First-principles data

bare (110)-oriented molybdenum surface, surface Mo atom (bonded to 10 Mo, and to N of the adsorbate; 0.1 Å above the adsorbate-free surface's top heavy atom; one of 3 alike) beside intact adsorbed benzotriazole, adsorbed at a surface density of 0.89 × 10¹⁴ per cm²; PBEsol ΔSCF on r2SCAN+rVV10 geometries (remark: its lab check passed, but had no case like this); Mo 3d5/2 BE (vs. EF, one-point calibration to experiment) 227.84 eV; Mo 3d5/2 core-level shift with respect to the substrate line -0.06 eV